tetragonal Rh2Sr5Sb (space group No. 140), 121Sb Mössbauer parameters by DFT-r2SCAN => δ(Sb) relative to InSb 1.10 mm/s, quadrupolar coupling constant at the Sb nucleus -1.05 mm/s, Vzz at the Sb nucleus 2.39 ×10²¹ V/m², antimony electric field gradient (EFG) asymmetry parameter 0.00